DFT results

Q: What does optB88-vdW give for Mo2CoNiSi2 (R-3m, #166) (ε_[11-20] = -1.5%, uniaxial)?
A: The density of states within about 0.2 eV of the Fermi level is 0.668 states/eV per atom.

Task: estimate the PBEsol result for TiAl2 (Cmmm) (+2.25% uniaxial strain along [001]).
Answer: density of states within about 0.2 eV of the Fermi level 0.431 states/eV per atom, energy relative to the unstrained cell 3.799 meV/atom and uniaxial stress, positive in tension 3.542 GPa

Q: What does PBE give for L10 iron platinum?
A: The density of states within about 0.2 eV of the Fermi level is 0.672 states/eV per atom, the mean Fermi velocity is 5.023 10⁵ m/s, the spin polarisation near the Fermi level is -41.09 %, the shear modulus (Hill average) is 93.94 GPa, the Young's modulus (Hill average) is 244.3 GPa and the elastic constant C11 is 381.7 GPa.

Task: estimate the LAK result for TiWSi4 (Amm2, #38).
Answer: density of states within about 0.2 eV of the Fermi level 0.464 states/eV per atom